First-principles data

1. dissociative (e,2e) reaction of gas-phase IrF2(NH2) leading to neutral IrF(NH2) and the F⁺ ion: B2GP-PLYP-D3(BJ)//ωB97X-D3(BJ) (remark: not checked against measurements; a ground state's spin is unsure; spin-contaminated) thermochemical threshold at 0 K 21.21 eV
2. ionizing electron–RhH(PF3)4 collision producing RhH(PF3)3 + PF3⁺ + 2e in the gas phase: B2GP-PLYP-D3(BJ)//ωB97X-D3(BJ) (remark: not checked against measurements) thermochemical threshold at 0 K 12.79 eV
3. electron-impact cracking of C2F5CN gas to C2F5⁺ + CN + 2e⁻, parent molecule: pentafluoropropionitrile: PBE0-D3(BJ)//ωB97X-D3(BJ) thermochemical threshold at 0 K 14.04 eV
4. the gas-phase dissociative electron attachment e⁻ + PH2I → PHI + H⁻: CCSD(T)//ωB97X-D3(BJ) (remark: not checked against measurements) thermochemical threshold at 0 K 2.53 eV
5. gas-phase dissociative ionization e⁻ + SiH3(dmae) → SiH3 + dmae⁺ (rearranged) + 2 e⁻, dmae: 2-dimethylaminoethoxo: PBE0-D3(BJ)//ωB97X-D3(BJ) (remark: not checked against measurements) thermochemical threshold at 0 K 9.44 eV
6. dissociative (e,2e) reaction of gas-phase WOBr4 leading to neutral WOBr3 and the Br⁺ ion: CCSD(T)//ωB97X-D3(BJ) (remark: not checked against measurements; some of this molecule's thresholds have a large triples correction) thermochemical threshold at 0 K 13.73 eV
7. dissociation of an isolated MoO2HCl molecule into MoO2Cl and H⁻ upon capture of a free electron: ωB97M-V//ωB97X-D3(BJ) (remark: not checked against measurements) thermochemical threshold at 0 K 2.15 eV
8. gas-phase dissociative ionization e⁻ + SiMe(NC4H8) → SiMe + NC4H8⁺ (rearranged) + 2 e⁻, ligand: pyrrolidino: CCSD(T)//ωB97X-D3(BJ) (remark: not checked against measurements) thermochemical threshold at 0 K 9.26 eV